We ran HSE06 hybrid DFT on the (100) face of orthorhombic LaVO3 (space group Pnma, orthorhombic) (11.0 Å thick film) (remark: not the ground state) and found that its largest spin moment on one atom is 1.594 μB.

When the neutral sulfur vacancy in cubic Mn2GeS4 (space group Fd-3m, cubic) (28-atom host supercell) is calculated with HSE06 hybrid DFT, the density of states within about 0.4 eV of the Fermi level is 0.111 states/eV per atom, the spin polarisation near the Fermi level is 75.15 %, the net spin moment of the cell is 39.8 μB and the largest spin moment on one atom is 4.492 μB.

We ran BEEF-vdW on tetragonal NbVCrCo (space group I4/mmm, tetragonal) and found that its volume is 13.5 Å³/atom.

We ran DFT-LDA on neutral nitrogen in an interstitial position in tetragonal Pd3NiCu2 (space group P4/mmm, tetragonal) (24-atom host supercell) and found that its density of states within about 0.4 eV of the Fermi level is 0.861 states/eV per atom, its spin polarisation near the Fermi level is -22.11 %, its net spin moment of the cell is 2.072 μB and its largest spin moment on one atom is 0.704 μB.

We ran MACE-MPA-0 (machine-learned potential) on monoclinic Pd7Ni5 (space group C2/m, monoclinic) and found that its shear modulus (Hill average) is 58.41 GPa, its Young's modulus (Hill average) is 157.2 GPa, its Poisson's ratio (Hill average) is 0.345, its longitudinal speed of sound in a polycrystal is 4.853 km/s, its transverse speed of sound in a polycrystal is 2.358 km/s and its elastic Debye temperature is 329.9 K.

When cubic Ba2Au (space group Fd-3m, cubic) is calculated with HSE06 hybrid DFT (remark: doubtful: it includes the strain energy of another functional's geometry), the formation energy is -0.50 eV/atom.

We ran r2SCAN meta-GGA on substitutional silver on the magnesium site in monoclinic ordered Mg0.25Cd0.5Hg0.25S (space group Pm, monoclinic) (1 in every 4 substituted) and found that its lattice constant a is 6.746 Å, its lattice constant b is 4.156 Å, its lattice constant c is 7.096 Å, its mean distance from the doped site to its 4 nearest neighbours is 2.520 Å and its change in volume per atom is 0.111 %.

We ran PET-OMat-S (machine-learned potential) on the (110) surface of CaPb (space group P4/mmm) (12.6 Å film) and found that its surface energy is 0.46 J/m2.

When CoPd5 (space group Cmmm) is calculated with PBEsol+DMFT, the largest lasting moment of a d shell in the paramagnet is 1.916 μB and the largest instantaneous moment of a d shell is 2.011 μB.

We ran r2SCAN+rVV10 on substitutional tantalum on the molybdenum site in orthorhombic ordered V3W0.5Mo0.5 (space group Amm2, orthorhombic) (1 in every 4 substituted) (remark: doubtful: it includes the strain energy of another functional's geometry) and found that its substitution energy is 0.47 eV.

When In5AsSb4 (space group R-3m) is calculated with DFT (PBEsol), the volume is 26.5 Å³/atom.

When cubic TaCo2 (space group Fd-3m, cubic) is calculated with HSE06 hybrid DFT (remark: doubtful), the net spin moment of the cell is 17.79 μB.